Simulation summary

We ran r2SCAN+SOC on negative charge carriers (e⁻) in La$_2$O$_2$(CN$_2$) [P$\bar{3}$m1, No. 164] and found that its Seebeck coefficient (1e+18 cm⁻³ doping, 600 K) is -722 μV K⁻¹, its Seebeck coefficient (1e+19 cm⁻³ doping, 600 K) is -524 μV K⁻¹, its Seebeck coefficient (1e+20 cm⁻³ doping, 600 K) is -327 μV K⁻¹ and its Seebeck coefficient (1e+21 cm⁻³ doping, 600 K) is -139 μV K⁻¹. When FeGa [R-3m] (at 300 K) is calculated with r²SCAN, the ω at 50% κ$_{ph}$ accumulation (100 nm grains) is 56 1/cm and the ω at 90% κ$_{ph}$ accumulation (100 nm grains) is 163 1/cm. We ran r²SCAN on FeCuSb (iron copper antimonide) [P4/nmm, No. 129] and found that its phonon cutoff frequency is 255 1/cm, its ⟨ω$_{ph}$⟩ is 146 1/cm, its Debye temperature from the first moment of the phonon density of states is 280 K, its widest phononic band gap is 17 1/cm, its zero-point energy is 27.2 meV atom⁻¹ and its specific heat c$_v$ at 298 K is 0.296 J/(g K). When the Nd-Au-Bi compound Nd$_3$Au$_3$Bi$_4$ [I$\bar{4}$3d, No. 220] (calculated at 300 K) is calculated with r2SCAN+rVV10, the κ$_{ph}$ is 1.4 W/m·K, the k$_L$ (no isotope scattering) is 1.5 W/m·K, the lattice thermal conductivity of a polycrystal with 100 nm grains is 0.94 W/m·K, the thermal diffusivity of the lattice is 0.93 mm²/s, the C$_V$ per unit volume is 1.53 MJ/(m³ K) and the heat-capacity-weighted anharmonic linewidth-to-frequency ratio in percent is 1.5.